Computed values

crystal; space group; case; functional; remark; result; expt.
orthorhombic Ti₃BO; #31; -; GGA-PBEsol; -; E_form -1.49 eV atom⁻¹; -
triclinic Cs₁₁La₁₃N₂Se₃S₂₀; #1; -; HSE; -; computed bandgap energy 2.09 eV; -
monoclinic LiB₄; #10; -; r²SCAN; with most of the surface rearranged; "average surface energy γ_avg of the Wulff particle 1.87 J m-2; largest {hkl} Wulff area fraction 25 %; flatness of the equilibrium crystal habit 1.05; elongation of the Wulff shape 1.07; equilibrium morphology sphericity 0.94; formation energy at a particle size of 5 nm -0.050 eV atom⁻¹"; -
HfTa2; C2/m; -; r²SCAN; -; atomic volume 19.3 Å^3/atom; -
tetragonal Li₁₂InAl₃Sb₈; #81; -; HSE06 with spin-orbit coupling; -; E_g(HSE06) − E_g(HSE06+SOC) 0.21 eV; -
Sb2TeSe5; Cmcm; (100) surface; r²SCAN+rVV10; -; γ_surf 0.16 J m-2; -
cubic LaNi₇Pt₅₆; #225; -; r²SCAN; -; E_form -0.08 eV atom⁻¹; -
tetragonal FeNi₁₁Al₄; #139; -; r²SCAN; -; atomic volume 11.1 Å^3/atom; -
hexagonal Ca₃PdAu₂Sn₃; #189; -; r²SCAN+rVV10; -; compression modulus 72 GPa; -
cubic HfRe; #221; (310) slab; GGA-PBEsol; -; γ_surf 3.04 J m-2; -
tetragonal Ba₂NdCu₃O₆; #123; -; r²SCAN; 4f moments left out; "largest local moment 0.50 μB; volume magnetization μ_0M 0.00 T; magnitude of the spin polarisation P at the Fermi energy 0.00 %; energy of the lowest non-ferromagnetic order relative to the ferromagnetic state -61 meV per magnetic atom"; ordered moment = 0.76 μB (for Nd, along c, 0 K)
hexagonal Ta₃V₂B₁₂; #191; -; r²SCAN; -; E_form -0.59 eV atom⁻¹; -